Computed values

Calculations on Hf2ZrSe4Te2 in P3m1 with rVV10 yield an E_form of -1.12 eV/atom.
With GGA-PBEsol, we obtain for InGa2Al2P5 in Imm2 an E_form of -0.42 eV/atom.
With SCAN+rVV10, we obtain for Ta₂S₅ in Cmmm, orthorhombic an E_form of -0.73 eV/atom.
With LAK, we obtain for Sc₃HfSb₂C₂ in P3m1, trigonal an E_form of -0.76 eV/atom.
Calculations on Na₃Ba₃AsSb₂ in P-62m, hexagonal with GGA-PBEsol yield an E_form of -0.86 eV/atom.
Calculations on PtCu₂Al in F-43m, cubic with GGA-PBEsol yield an E_form of -0.45 eV/atom.
With LAK, we obtain for In₄AlP₅ in R3m, rhombohedral (remark: doubtful: it includes the strain energy of another functional's geometry) an E_form of -0.50 eV/atom.
Calculations on K₂Na₂Mg₃ZnP₄ in Fmm2, orthorhombic with PET-MAD-S 1.6 (machine-learned potential) yield an E_form of -0.72 eV/atom.
Calculations on CaAg2La in Fm-3m with BLYP yield an E_form of -0.44 eV/atom.
With SevenNet-0+D3(BJ) (machine-learned potential), we obtain for calcium hafnate (CaHfO₃) in R3c, rhombohedral an E_form of -3.51 eV/atom. When CaHfO3 (Pnma) is measured, the formation enthalpy is -433 kcal/mol (298 K).
Calculations on Cs₂TaOBr₄Cl in I4mm, tetragonal with DFT-LDA yield an E_form of -2.12 eV/atom.
With r²SCAN, we obtain for Cr₂InB in P6₃/mmc, hexagonal an E_form of 0.16 eV/atom.